Computed values

Calculations on In4BiS3 (I4/mmm) with PBEsol yield a lowest zone-center optical phonon frequency (negative if imaginary) of -32.41 cm⁻¹. With SevenNet-0 (machine-learned potential), we obtain for Au5Cr (C2/m) (remark: doubtful: it relaxed to a cell whose proportions differ from the given one's by over 8%) a formation energy of 0.05 eV per atom. Calculations on NiPdPt2Sc4 (R-3m) (4 GPa) with MACE-MPA-0 (machine-learned potential) yield an atomic volume of 16.9 Å^3/atom. With r2SCAN, we obtain for HfAl3C2N2 (C2/m) an atomic volume of 10.2 Å^3/atom.